ωB97X-D3(BJ) predicts that the ligand-exchange pathway from Nb(CH₃)₃Cl₂ + Si₂H₆ to NbH(CH₃)₂Cl₂ + CH₃SiH₂SiH₃ in the gas phase has a length of the reacting Nb–C bond in the first reactant of 2.13 Å, a Nb–C Mayer bond order in the first reactant (reacting bond) of 1.13, a Hirshfeld charge of Nb in the first reactant of 0.79 e, a length of the silicon–hydrogen bond that reacts in the second reactant of 1.49 Å, a Si-H Mayer BO (reacting bond, reactant 2) of 0.95 and a second reactant's Hirshfeld charge on the reaction-site silicon atom of 0.2 e.
PBE0-D3(BJ) predicts that gaseous Nb(iBu)F4 has a distance from the central Nb to the ligand C atom of 2.129 Å, a shortest Nb-F bond length (center to ligand) of 1.845 Å, a longest Nb-F bond length, centre to ligand of 1.872 Å, an IAO charge on the central Nb of 2.02 e and a central-atom Nb charge from Bader charge analysis of 2.86 e.
ωB97X-D3(BJ) gives gaseous NbMe2⁻ (quintet, anion of: dimethylniobium) (remark: a ground state's spin is unsure) a distance from central Nb to ligand C of 2.236 Å and a C–Nb–C angle of 118 deg.